MoCp(CO)2(NO) adsorbed on Mo(321) precovered with 10.8 H per nm² (1.67 nm² cell) was studied in rev-vdW-DF2 (remark: an adsorbed state may be short-lived), where its sum of net atomic Bader charges over the adsorbate equals -3.21 e, its ΔWF on adsorption equals -0.67 eV and its highest adsorbate normal-mode frequency (harmonic approximation) equals 3158 1/cm.
H2O adsorbed on Ir(211) precovered with 1.6 (EtCp) per nm² (1.82 nm² cell) was studied in rev-vdW-DF2, where its sum of net atomic Bader charges over the adsorbate equals 0.05 e, its ΔWF on adsorption equals -0.05 eV and its highest adsorbate normal-mode frequency (harmonic approximation) equals 3530 1/cm.
Within rev-vdW-DF2, COOH adsorbed on Ru(0001) precovered with 1.3 chd per nm² (1.59 nm² cell, chd: 1,3-cyclohexadiene) (remark: the search may have missed a lower arrangement of the layer) is found to have a sum of net atomic Bader charges over the adsorbate of -0.48 e, a ΔWF on adsorption of 0.22 eV and a highest adsorbate normal-mode frequency (harmonic approximation) of 3509 1/cm.